Calculated properties

harmonic transition-state theory on r2SCAN+rVV10//rev-vdW-DF2 gives SiClCH3* → CH3* + SiCl* on Si-terminated C54-TiSi2(111) (remark: the same calculation in rev-vdW-DF2 missed its lab check on barriers) a log10 of the forward rate constant in s⁻¹ (200 °C) of -1.8, a log10 of the forward rate constant in s⁻¹ (300 °C) of 0.7, a log10 of the forward rate constant in s⁻¹ (400 °C) of 2.5 and a log10 of the backward rate constant in s⁻¹ (300 °C, per site at unit coverages) of 5.1.
harmonic transition-state theory on rev-vdW-DF2 predicts that CH$_{3}$CH$_{2}$CH$_{2}$CH* → CH$_{3}$CH$_{2}$CH$_{2}$C* + H* on Ru(10$\bar{1}$1) (remark: this method missed its lab check on barriers) has a log10 of the forward rate constant in s⁻¹ (200 °C) of 12.2, a log10 of the forward rate constant in s⁻¹ (300 °C) of 12.4, a log10 of the forward rate constant in s⁻¹ (400 °C) of 12.5 and a log10 of the backward rate constant in s⁻¹ (300 °C, per site at unit coverages) of 3.4.
harmonic transition-state theory on RPBE//rev-vdW-DF2 predicts that the conversion of adsorbed Al(CH$_{3}$)$_{2}$ClF and adsorbed TaF$_{4}$ into adsorbed Ta(CH$_{3}$)F$_{4}$ and adsorbed Al(CH$_{3}$)ClF on Al-terminated Al$_{3}$Ta(110) (remark: the saddle is only one stage's, and another may be higher; the barrier may be too low, as DFT didn't follow the whole path; DFT didn't follow the whole path) has a log10 of the forward rate constant in s⁻¹ (200 °C, per site at unit coverages) of -4.8, a log10 of the forward rate constant in s⁻¹ (300 °C, per site at unit coverages) of -2.0, a log10 of the forward rate constant in s⁻¹ (400 °C, per site at unit coverages) of -0.1 and a log10 of the backward rate constant in s⁻¹ (300 °C, per site at unit coverages) of 1.6.
harmonic transition-state theory on RPBE//rev-vdW-DF2 predicts that the MoSi$_{2}$(10$\bar{1}$1) surface reaction SiBr$_{2}$Cl* → SiBrCl* + Br* (hexagonal crystal structure, Si-terminated slab) (remark: the surface itself rearranges) has a log10 of the forward rate constant in s⁻¹ (200 °C) of 11.7, a log10 of the forward rate constant in s⁻¹ (300 °C) of 11.9, a log10 of the forward rate constant in s⁻¹ (400 °C) of 12.1 and a log10 of the backward rate constant in s⁻¹ (300 °C, per site at unit coverages) of 4.2.